DFT results

Task: estimate the SOGGA11-X result for MgCdZnSe2S [C2] (remark: doubtful: it includes the strain energy of another functional's geometry).
Answer: alloy formation enthalpy from the Imm2 parent compounds MgCdZnS₃ and MgCdZnSe₃ 8.311 meV per atom